With HSE06, we obtain for the F_O defect in a-In-Ga-Zn-O with a cation ratio of In:Ga:Zn = 3:1:2 (Fermi level at the conduction band minimum, against ½F2 and ½O2) (remark: a learned potential made the glass; not checked against measurements; some sites trap no further electrons; some of its traps are shallow in r2SCAN, and may ionise in a larger cell) a σ of the defect formation energy E^f over all sampled sites for q = -1 of 0.64 eV.

With CCSD(T)//ωB97X-D3(BJ), we obtain for dissociative attachment (e + TiBr → Ti + Br⁻, gas phase) (remark: not checked against measurements; a ground state's spin is unsure) a reaction threshold energy from thermochemistry at 0 K of 0.31 eV.

Calculations on an interstitial O2 molecule in amorphous InGaZnO4 of low density (5.53 g/cm³) (mean over sites beside voids) with HSE06 (remark: a learned potential made the glass; not checked against measurements, and a related check on crystals missed) yield an effective U parameter (correlation energy) of 0.20 eV.

With HISS, we obtain for substitutional C at the Si site near the interface between SiO2 and the polar faces of 4H-SiC (1.4 Å into the 4H-SiC from interface 2, the C face, (000-1), of 4H-SiC against SiO2, at a site bonded to 4 C) (remark: one site in one model; one charge is only metastable; includes a wider rearrangement of the stack; the same calculation in HSE06 missed its lab check) an ε(0/-2) − E_VBM, 4H-SiC of 3.93 eV and an ε(-1/-2) − E_VBM, 4H-SiC of 3.91 eV.

With optB88-vdW//rev-vdW-DF2, we obtain for the reaction Ni(CO)2* → Ni(CO)* + CO* on Ni/Si-terminated NiSi(111) (remark: this method puts whole depositions too far uphill) a ΔE of reaction with adsorbates at infinite separation of -0.34 eV.

Calculations on HCl adsorbed on a diamond (111) slab with each outermost C capped by one H (coverage 1.14 per nm², intact) with r2SCAN+rVV10 yield a distortion energy of the surface on adsorption of 0.00 eV, a deformation energy of the adsorbate of 0.00 eV, an interaction energy between the deformed adsorbate and the deformed surface of -0.14 eV, an adsorption energy contribution from nonlocal vdW correlation of -0.09 eV, a ΔZPVE upon adsorption of 0.01 eV and a maximum harmonic frequency of the adsorbate of 2873 cm⁻¹.

With r2SCAN + SOC, we obtain for PdMgLiSb [#216] (r2SCAN structure) (remark: the lattice has imaginary phonons at 295 K in one or more functionals) an average Fermi velocity of 5.54 ×10⁵ m/s.

With HSE06-D3(BJ)//r2SCAN+rVV10, we obtain for H2 adsorbed on methylated amorphous SiO2 (a model of SiOCH), with 2.8 Si-CH3 and 1.4 OH per nm², carrying the product of O-H* + MoCl5 → O-MoCl4* + HCl (1.45 nm² cell) (remark: not checked against measurements; one patch of a glass that a learned potential made; the reference surface relaxed to a lower form; the slab may have a lower form) an adsorption energy for molecular (undissociated) adsorption, negative if favorable of -0.05 eV.